[GFN1-xTB (tight binding)] Ga₅Al₃As₈ in R3m, R3m order with 25% unlike pairs (remark: doubtful: it includes the strain energy of another functional's geometry): energy relative to the R3m order with 38% unlike pairs = 6.753 meV/atom